With DD-RSH-CAM, we obtain for tetragonal Al₃PAs₂ in I-4m2 a calculated largest energy gap near the Fermi level of 2.178 eV and a calculated occupied-unoccupied gap of 2.178 eV. Calculations on LaH2I in P-3m1 with HSE06+D3 yield a calculated largest energy gap near the Fermi level of 2.985 eV and a calculated occupied-unoccupied gap of 2.985 eV.